Q: What does HSE06 + SOC give for holes in BaZnCl4 (Pbcn)?
A: The thermoelectric power at 300 K and a carrier density of 1e+18 cm⁻³ is 599 μV K⁻¹, the thermoelectric power at 300 K and a carrier density of 1e+19 cm⁻³ is 402 μV K⁻¹, the thermoelectric power at 300 K and a carrier density of 1e+20 cm⁻³ is 218 μV K⁻¹ and the thermoelectric power at 300 K and a carrier density of 1e+21 cm⁻³ is 88 μV K⁻¹.

Q: What does r²SCAN + SOC give for valence-band holes in BaYSe2F (P4/mmm)?
A: The thermoelectric power at 300 K and a carrier density of 1e+18 cm⁻³ is 434 μV K⁻¹, the thermoelectric power at 300 K and a carrier density of 1e+19 cm⁻³ is 242 μV K⁻¹, the thermoelectric power at 300 K and a carrier density of 1e+20 cm⁻³ is 92 μV K⁻¹ and the thermoelectric power at 300 K and a carrier density of 1e+21 cm⁻³ is 55 μV K⁻¹.

Q: What does r²SCAN + SOC give for valence-band holes in ferroelectric LiNbO3 (R3c)?
A: The thermoelectric power at 300 K and a carrier density of 1e+18 cm⁻³ is 778 μV K⁻¹, the thermoelectric power at 300 K and a carrier density of 1e+19 cm⁻³ is 580 μV K⁻¹, the thermoelectric power at 300 K and a carrier density of 1e+20 cm⁻³ is 386 μV K⁻¹ and the thermoelectric power at 300 K and a carrier density of 1e+21 cm⁻³ is 211 μV K⁻¹.

Task: estimate the HSE06 + SOC result for conduction electrons in NaPb2IO6 (P21/c).
Answer: thermoelectric power at 300 K and a carrier density of 1e+18 cm⁻³ -478 μV K⁻¹, thermoelectric power at 300 K and a carrier density of 1e+19 cm⁻³ -283 μV K⁻¹, thermoelectric power at 300 K and a carrier density of 1e+20 cm⁻³ -115 μV K⁻¹ and thermoelectric power at 300 K and a carrier density of 1e+21 cm⁻³ -42 μV K⁻¹

Q: What does HSE06 + SOC give for conduction electrons in pyrite-type ZnSe2?
A: The thermoelectric power at 300 K and a carrier density of 1e+18 cm⁻³ is -562 μV K⁻¹, the thermoelectric power at 300 K and a carrier density of 1e+19 cm⁻³ is -365 μV K⁻¹, the thermoelectric power at 300 K and a carrier density of 1e+20 cm⁻³ is -179 μV K⁻¹ and the thermoelectric power at 300 K and a carrier density of 1e+21 cm⁻³ is -53 μV K⁻¹.

Task: estimate the r²SCAN + SOC result for valence-band holes in CsBF4 (Pnma) (remark: The holes are so heavy that they may hop rather than move in bands, which the calculation assumes).
Answer: thermoelectric power at 300 K and a carrier density of 1e+18 cm⁻³ 834 μV K⁻¹, thermoelectric power at 300 K and a carrier density of 1e+19 cm⁻³ 635 μV K⁻¹, thermoelectric power at 300 K and a carrier density of 1e+20 cm⁻³ 437 μV K⁻¹ and thermoelectric power at 300 K and a carrier density of 1e+21 cm⁻³ 239 μV K⁻¹

Q: What does r²SCAN + SOC give for valence-band holes in LaCuSnSe3 (P21/m) (remark: The undoped crystal's own electrons and holes change the coefficient by 10 μV/K or more up to 10¹⁸ per cm³ at 900 K, and the second set's often at heavier doping and lower temperature too. Those values hang on the gap, and on giving electrons and holes the same relaxation time. r2SCAN usually makes a gap too narrow)?
A: The thermoelectric power at 300 K and a carrier density of 1e+18 cm⁻³ is 524 μV K⁻¹, the thermoelectric power at 300 K and a carrier density of 1e+19 cm⁻³ is 328 μV K⁻¹, the thermoelectric power at 300 K and a carrier density of 1e+20 cm⁻³ is 156 μV K⁻¹ and the thermoelectric power at 300 K and a carrier density of 1e+21 cm⁻³ is 66 μV K⁻¹.

Q: What does r²SCAN + SOC give for holes in Ag2HgSnS4 (I-42m) (remark: The undoped crystal's own electrons and holes change the coefficient by 10 μV/K or more up to 10¹⁹ per cm³ at 600 K and up to 10²⁰ at 900 K, and the second set's often at heavier doping and lower temperature too. Those values, of which some even have their sign reversed, hang on the gap, and on giving electrons and holes the same relaxation time. r2SCAN usually makes a gap too narrow. HSE06 gives these bands a gap of 0.96 eV)?
A: The thermoelectric power at 300 K and a carrier density of 1e+18 cm⁻³ is 532 μV K⁻¹, the thermoelectric power at 300 K and a carrier density of 1e+19 cm⁻³ is 344 μV K⁻¹, the thermoelectric power at 300 K and a carrier density of 1e+20 cm⁻³ is 176 μV K⁻¹ and the thermoelectric power at 300 K and a carrier density of 1e+21 cm⁻³ is 73 μV K⁻¹.

Task: estimate the r²SCAN + SOC result for conduction electrons in Ba3Al4O9 (P-1).
Answer: thermoelectric power at 300 K and a carrier density of 1e+18 cm⁻³ -393 μV K⁻¹, thermoelectric power at 300 K and a carrier density of 1e+19 cm⁻³ -204 μV K⁻¹ and thermoelectric power at 300 K and a carrier density of 1e+20 cm⁻³ -64 μV K⁻¹

Task: estimate the r²SCAN + SOC result for conduction electrons in Ba3SnP3 (P21/c) (remark: The undoped crystal's own electrons and holes change the coefficient by 10 μV/K or more up to 10¹⁸ per cm³ at 900 K, and the second set's often at heavier doping and lower temperature too. Those values hang on the gap, and on giving electrons and holes the same relaxation time. r2SCAN usually makes a gap too narrow. HSE06 gives these bands a gap of 1.37 eV).
Answer: thermoelectric power at 300 K and a carrier density of 1e+18 cm⁻³ -530 μV K⁻¹, thermoelectric power at 300 K and a carrier density of 1e+19 cm⁻³ -333 μV K⁻¹, thermoelectric power at 300 K and a carrier density of 1e+20 cm⁻³ -155 μV K⁻¹ and thermoelectric power at 300 K and a carrier density of 1e+21 cm⁻³ -47 μV K⁻¹

Task: estimate the r²SCAN + SOC result for holes in 6R-CaSi2 (R-3m) (remark: The undoped crystal's own electrons and holes change the coefficient by 10 μV/K or more up to 10²¹ per cm³ at 300 K, up to 10²¹ at 600 K and up to 10²¹ at 900 K, and the second set's often at heavier doping and lower temperature too. Those values, of which some even have their sign reversed, hang on the overlap, and on giving electrons and holes the same relaxation time. r2SCAN can close a real gap. HSE06 gives these bands no gap).
Answer: thermoelectric power at 300 K and a carrier density of 1e+18 cm⁻³ -11 μV K⁻¹, thermoelectric power at 300 K and a carrier density of 1e+19 cm⁻³ -11 μV K⁻¹, thermoelectric power at 300 K and a carrier density of 1e+20 cm⁻³ -11 μV K⁻¹ and thermoelectric power at 300 K and a carrier density of 1e+21 cm⁻³ -13 μV K⁻¹

Q: What does r²SCAN + SOC give for conduction electrons in beta-Si3N4?
A: The thermoelectric power at 300 K and a carrier density of 1e+18 cm⁻³ is -460 μV K⁻¹, the thermoelectric power at 300 K and a carrier density of 1e+19 cm⁻³ is -265 μV K⁻¹, the thermoelectric power at 300 K and a carrier density of 1e+20 cm⁻³ is -102 μV K⁻¹ and the thermoelectric power at 300 K and a carrier density of 1e+21 cm⁻³ is -73 μV K⁻¹.

Task: estimate the r²SCAN + SOC result for valence-band holes in Ba2GeO4 (P21/c).
Answer: thermoelectric power at 300 K and a carrier density of 1e+18 cm⁻³ 674 μV K⁻¹, thermoelectric power at 300 K and a carrier density of 1e+19 cm⁻³ 476 μV K⁻¹, thermoelectric power at 300 K and a carrier density of 1e+20 cm⁻³ 281 μV K⁻¹ and thermoelectric power at 300 K and a carrier density of 1e+21 cm⁻³ 110 μV K⁻¹

Task: estimate the HSE06 + SOC result for valence-band holes in Ag3Sc(AsO4)2 (C2/m) (remark: The holes are so heavy that they may hop rather than move in bands, which the calculation assumes).
Answer: thermoelectric power at 300 K and a carrier density of 1e+18 cm⁻³ 757 μV K⁻¹, thermoelectric power at 300 K and a carrier density of 1e+19 cm⁻³ 559 μV K⁻¹, thermoelectric power at 300 K and a carrier density of 1e+20 cm⁻³ 360 μV K⁻¹ and thermoelectric power at 300 K and a carrier density of 1e+21 cm⁻³ 161 μV K⁻¹

Task: estimate the r²SCAN + SOC result for valence-band holes in PtSnS (Pca21) (remark: The undoped crystal's own electrons and holes change the coefficient by 10 μV/K or more up to 10¹⁹ per cm³ at 900 K, and the second set's often at heavier doping and lower temperature too. Those values hang on the gap, and on giving electrons and holes the same relaxation time. r2SCAN usually makes a gap too narrow. HSE06 gives these bands a gap of 1.03 eV).
Answer: thermoelectric power at 300 K and a carrier density of 1e+18 cm⁻³ 579 μV K⁻¹, thermoelectric power at 300 K and a carrier density of 1e+19 cm⁻³ 383 μV K⁻¹, thermoelectric power at 300 K and a carrier density of 1e+20 cm⁻³ 205 μV K⁻¹ and thermoelectric power at 300 K and a carrier density of 1e+21 cm⁻³ 68 μV K⁻¹

Q: What does r²SCAN + SOC give for conduction electrons in Li4(BH4)(NH2)3 (I213)?
A: The thermoelectric power at 300 K and a carrier density of 1e+18 cm⁻³ is -432 μV K⁻¹, the thermoelectric power at 300 K and a carrier density of 1e+19 cm⁻³ is -240 μV K⁻¹, the thermoelectric power at 300 K and a carrier density of 1e+20 cm⁻³ is -84 μV K⁻¹ and the thermoelectric power at 300 K and a carrier density of 1e+21 cm⁻³ is -17 μV K⁻¹.